compound  system  functional  remark  result
diffusion of the pair of substitutional S and a vacancy on Ru sites along the Σ9 (221)[1-10] symmetric tilt grain boundary in CsCl-type RuAl  -  RPBE  not checked against measurements; a path might leave an antisite behind  migration barrier (along [1-10]) 1.87 eV; migration barrier (along [11-4]) 2.92 eV
diffusion of the pair of substitutional Cl and a vacancy on Si sites along the coincidence interface of tetragonal MoSi2(110) with Ti-terminated TiN(111)  matched at 4:9 surface cells, rotated by 0.1°, TiN strained by 0.9% and 0.6%  r2SCAN meta-GGA  this method missed its lab check; an idealized interface  migration barrier (along [-111]) 3.88 eV; migration barrier (in the plane, perpendicular to [-111]) 3.88 eV; migration barrier in the easiest direction minus the bulk's 2.36 eV; migration barrier in the easiest direction minus the bulk's, plus the segregation energy -0.13 eV